Simulation summary

1. reaction ZrCp2Cl2* + AlCl2* → ZrCp2Cl* + AlCl3* on Al-terminated D023-ZrAl3(110): harmonic transition-state theory on rev-vdW-DF2 (remark: this method missed its lab check on barriers) log10(k_rev/s⁻¹) at 300 °C, per site at unit coverages 9.0
2. anatase TiO2 [I41/amd], N on O's site, net spin 1 μB at charge +2 and 0 μB at charge +1, in a metastable form at charge +1: r²SCAN (remark: one charge is never the lowest (negative U); it has rearranged away from the named sites; a lower electronic state was found; one vibration describes it poorly; the host also self-traps holes; such values missed their lab check) emission FWHM at 0 K for hole capture in charge state +1 0.49 eV
3. ZB gallium(III) arsenide, B_Ga-Ga_As, -1 charge state, S = 1/2, symmetry close to Cs: DD-PBE0 on HSE06 geometries total spin-up minus spin-down population of the As atoms 0.41 electrons, total spin-up minus spin-down population of the B atoms 0.00 electrons, total spin-up minus spin-down population of the Ga atoms 0.59 electrons
4. 4H-silicon carbide [P63mc], v_Si-H_i, Si(h) site, total magnetization 1 μ_B (q = 0) and 2 μ_B (q = -1): DD-r²SCAN (remark: may be a broken-symmetry spin state; the spin is unsure; such values missed their lab check) relaxation energy in charge state 0, from the equilibrium geometry of charge state -1 0.28 eV, Huang–Rhys factor S for relaxation in charge state 0 from the geometry of charge state -1 4.1, effective vibrational energy ħΩ of the charge 0 state along the 0/-1 configuration coordinate 56 meV, relaxation energy in charge state -1, from the equilibrium geometry of charge state 0 0.28 eV, Huang–Rhys factor S for relaxation in charge state -1 from the geometry of charge state 0 4.1, effective vibrational energy ħΩ of the charge -1 state along the 0/-1 configuration coordinate 56 meV
5. indium gallium oxide (amorphous, 1 In per 2 Ga), O atom (bonded to 2 In and 2 Ga; to 1 In and 2 Ga without the defect; 3.33 Å from the defect) at an O vacancy holding two H (charge +2; as one H on metal and a hydroxyl; the missing O was bonded to 2 In and 1 Ga; nearest metals Ga at 1.9 Å, In at 2.3 Å, In at 2.4 Å, In at 3.4 Å and Ga at 3.5 Å): LAK on r²SCAN geometries (remark: such values missed their lab check; a learned potential made the glass; includes a lasting rearrangement of the glass) ¹⁷O QCC (C_Q) 4.01 MHz
6. Al-vacancy defect near the interface of pseudomorphically strained Al0.25Ga0.75N on GaN(0001), interface 2: N-polar GaN(000-1) in contact with Al0.25Ga0.75N, site 1.0 Å into Al0.25Ga0.75N with 4 N neighbours: HSE06 (remark: one site in one model; the defect moves or rebonds away from this site) M_tot (spin) for charge state +4 1 μB, nearest N–N spacing across the vacancy for q = +4 1.43 angstrom, largest Hirshfeld-projected spin on any one atom, an N atom, charge state +4 0.41 μB
7. gallium zinc oxide (amorphous, 1 Ga per 2 Zn), Zn atom (with a share of the trapped electrons; neighbours O at 1.91, 2.05 and 2.31 Å; nearest metal Zn at 2.34 Å; 4.9 Å from the defect) at interstitial H (charge -1; as a hydroxyl; nearest metals Zn at 2.4 Å, Zn at 2.4 Å, Zn at 2.4 Å, Zn at 2.7 Å and Ga at 2.9 Å): HSE06 on r²SCAN geometries (remark: such values missed their lab check; a learned potential made the glass; it may ionize in a larger cell; metals trap two of the electrons, and in HSE06 such forms are almost never as stable as charge +1; includes a lasting rearrangement of the glass; the sign means little, as η is near 1) ⁶⁷Zn C_Q -30.7 MHz, quadrupolar asymmetry 0.93
8. O dangling bond (backed by one Si) with added F near the interface of SiO2 on Si0.75Ge0.25(001) strained to Si, d_int = 5.4 Å (in a-SiO2, from interface #1): HISS (remark: one site in one model; the site was built around H, so may be tight; a lower structure may be missing; the passivant doesn't stay bonded at the defect; the defect moves or rebonds away from this site; not checked against measurements) ΔE(passivation) with F2 molecules as the source or sink of atoms, for εF at midgap in Si0.75Ge0.25 (negative values exothermic) -1.71 eV, passivation reaction energy (negative if exothermic) from HF, releasing 1/2 H2, Fermi level at mid-gap of Si0.75Ge0.25 1.33 eV
9. monoclinic hafnia, F_O-Zr_Hf, charge 0, spin 1/2, on the O site with 3 Hf at a mean 2.08 Å, about C1 symmetry, nucleus: Hf with 7 O at 2.05 to 2.28 Å, 3.57 Å from the atom with the most spin: r²SCAN on HSE06 geometries spin density integrated over the atom's Voronoi cell 0.015 electrons
10. As-terminated In0.5Ga0.5As(001)/Al2O3 heterostructure, Al atom (bonded to 1 F at 1.74 Å, 4 O at 1.91 to 2.19 Å and 1 As at 2.66 Å; bonded to the added F; 1.2 Å into the amorphous Al2O3 from the interface) at an As dangling bond (backed by one Al, one Ga and one In) with added F (charge -1; spin moment 1 μB; 0.3 Å into the In0.5Ga0.5As from the interface) in a stack: HSE06 (remark: one small model of the interface; the alloy is an ordered stand-in; the passivant doesn't stay bonded at the defect; the defect has rebonded away from its first site) Al IAO charge (ground state) 1.17 e
11. zinc-blende indium(III) phosphide, P_In-Sn_In, most favourable atomic arrangement for each defect charge: r²SCAN (remark: the pair may not be bound) relaxation volume for q = +2, EF at the VBM -6.6 Å3, Ω_rel for q = +2 with EF at the conduction-band minimum 20.8 Å3, biaxial strain coefficient of the defect formation energy ((001) plane, tensile positive), lowest value over all orientations, charge state +2, Fermi energy at the valence-band edge 10 meV/%, largest (most positive) strain derivative of the formation energy among defect orientations, (001) biaxial tension, charge state +2, Fermi level at the valence band maximum 33 meV/%, lowest slope of formation energy vs. tensile strain among defect orientations, uniaxial stress along [110], charge +2, Fermi level at the valence band maximum -32 meV/%, strain coefficient of the formation energy (tension positive) for uniaxial loading along [110] with free lateral relaxation, most positive over orientations, charge +2, Fermi level at EV 44 meV/%
12. ordered Hf0.5Zr0.5O2 [Pc], C_O-Si_Hf, polar orthorhombic phase, Hf and Zr in alternate (001) planes, charge -1, spin 1/2, on the O site with 2 Hf and 2 Zr at a mean 2.19 Å, about C1 symmetry, nucleus: Zr with 6 O at 2.04 to 2.28 Å and 1 C at 2.33 Å, 2.33 Å from the atom with the most spin: r²SCAN on HSE06 geometries (remark: this charge is never the stable one; the isotropic part is numerically unsure by about 3 MHz; the isotropic part lacks core polarization; in a test radical the isotropic part was over 25% off the all-electron value) ⁹¹Zr isotropic hyperfine coupling constant -26.7 MHz
13. IrAl [Pm-3m], interstitial I, most stable site, I next to 2 Al and 4 Ir, host Al displaced off the lattice sites, I taken from HI with release of H2: r²SCAN (remark: not checked against measurements; the real crystal is probably full of vacancies, unlike this ideal one; the small cell strains the interstitial, raising its energy) heat of solution without zero-point correction 14.45 eV, heat of solution with zero-point correction 14.48 eV
14. reaction iPr-dad* → CH3CH(CH2)NCHCHNCH(CH3)CH3* + H* on Al-terminated NiAl(100), iPr-dad: 1,4-diisopropyl-1,4-diazabutadiene: harmonic transition-state theory on optB88-vdW//rev-vdW-DF2 (remark: the same calculation in rev-vdW-DF2 missed its lab check on barriers) base-10 logarithm of the forward reaction rate constant in s⁻¹ at 200 °C -1.2, base-10 logarithm of the forward reaction rate constant in s⁻¹ at 300 °C 1.2, base-10 logarithm of the forward reaction rate constant in s⁻¹ at 400 °C 3.0, log10(k_rev/s⁻¹) at 300 °C, per site at unit coverages -4.4, base-10 logarithm of the reactive sticking coefficient at 300 °C 0.0
15. zinc-blende GaP [F-43m], interstitial Al, charge +1, no free-carrier scattering, 1e20 defects/cm³: HSE06 (partly with r²SCAN force constants) + T-matrix and Boltzmann transport (remark: the same calculation in r2SCAN missed its lab check on dopants that give free carriers; the defect's scattering is probably a little low; may not be converged in the phonon mesh) κph at T = 200 K 51.7 W/mK, κph at T = 400 K 28.1 W/mK, κph at T = 600 K 20.2 W/mK
16. (0001) face of bare rhenium, ordered monolayer of the carboxylic acid C13H26O2 (R-COOH → RCOO* + ½ H2, R = dodecyl): rev-vdW-DF2 (remark: this kind of calculation missed its lab check) surface coverage that minimizes the energy per molecule (out of 3.81, 4.36 and 5.08) 3.81 molecules/nm²
17. Ru(acac)2(CO)2 adsorbed on Ru(10-15) precovered with 4.1 CH3 per nm², 1.69 nm² cell, acac: acetylacetonate: optB88-vdW//rev-vdW-DF2 (remark: the same calculation in rev-vdW-DF2 missed its lab check on clean surfaces; an adsorbed state may be short-lived) E_ads − E_ads(clean surface), positive if weaker 0.99 eV
18. ferroelectric o-phase (Pca21) Hf0.5Zr0.5O2 (001) layer between two grounded Rh (111) contacts, 8-cation-layer film, cation-ordered, fcc Rh electrodes strained to the film's lattice, monodomain, sharp interfaces, polarization referenced to the cubic fluorite phase: PBEsol on r²SCAN+rVV10 geometries (remark: the same calculation in HSE06 missed its lab check; the electrode is strained by up to 5.4%) φBp at the interface where P points from the film into the electrode 1.57 eV
19. wurtzite GaN [P63mc], Fe on Ga's site next to interstitial Li, in its lowest form at each charge: r²SCAN (remark: not checked against measurements) relaxation volume for q = +1, EF at the VBM 6.2 Å3, Ω_rel for q = +1 with EF at the conduction-band minimum 11.9 Å3, strain derivative of the defect formation energy, dE_f/dε, for biaxial tension in the (001) plane, q = +1, EF at the VBM -154 meV/%, lowest slope of formation energy vs. tensile strain among defect orientations, uniaxial stress along [100], charge +1, Fermi level at the valence band maximum -53 meV/%, strain coefficient of the formation energy (tension positive) for uniaxial loading along [100] with free lateral relaxation, most positive over orientations, charge +1, Fermi level at EV -50 meV/%
20. first transition state in the aqueous cleavage of the Si-O bond of Si(CH3)(OH)2-OSi(OH)3 (a cluster model of a low-k organosilicate) by two HF, 3 further explicit waters, etchant at 1 mol/L, its parts already together, associative path; at this point: Si-F forms: B3LYP-D4/C-PCM Si–O_LG distance (LG: leaving group) 1.700 angstrom, imaginary frequency (absolute value) 116 1/cm, Si···F distance for the bond being formed 2.237 angstrom, ∠(forming bond, bond to LG) 172 degrees
21. ZnInGaO4 [R3m], Mn on In's site, ordered model, charge +1, 3 unpaired electrons, no free-carrier scattering, 1e20 defects/cm³, averaged over directions: HSE06 (partly with r²SCAN force constants) + T-matrix and Boltzmann transport (remark: the same calculation in r2SCAN missed its lab check on dopants that give free carriers; the defect's scattering is probably a little low; leaves out scattering by the defect's spin or reorientation; the change in the bonds probably reaches beyond the atoms calculated; the real, disordered material conducts heat much less well; probably a little high, from the phonon mesh) decrease in the lattice contribution to the thermal conductivity at 300 K 10 %, defect-induced thermal resistivity at 300 K 4.8 m K/kW
22. Sc-O bond-breaking reaction in aqueous etching of Sc silicate by the F⁻ ion (cluster model Sc(OH)2(H2O)-OSi(OH)3), extra explicit waters: 3, etchant: 1 M, path: new group binds to the metal first: PBE0-D3(BJ)/SMD//B3LYP-D4 (remark: this method missed its lab check; includes the metal's uptake of water; the metal may hold too few waters; forms with a further bridge, which can be much lower, were left out) Gibbs energy ΔG of the post-reactive complex relative to the reactants at infinite separation (25 °C) -38.2 kJ/mol
23. gallium zinc oxide (amorphous, 1 Ga per 1 Zn), O atom (bonded to 2 Ga and 1 Zn; 3.51 Å from the defect) at an O vacancy with one H 2.8 Å away (charge -1; as H on metal; the missing O was bonded to 2 Ga and 1 Zn; the metals nearest to the vacant site are Ga at 1.5 Å, Zn at 1.9 Å, Ga at 2.1 Å, Zn at 3.3 Å and Ga at 3.4 Å): HSE06 on r²SCAN geometries (remark: such values missed their lab check; a learned potential made the glass; metals trap two of the electrons) ¹⁷O QCC (C_Q) 5.27 MHz
24. the reaction Al(N(CH3)2)3Cl* → Al(N(CH3)2)3* + Cl* on Al/Cu-terminated η2-CuAl(001) (axes b < c < a): optB88-vdW//rev-vdW-DF2 (remark: this method puts whole depositions too far uphill) ΔE_rxn (species adsorbed separately) 0.25 eV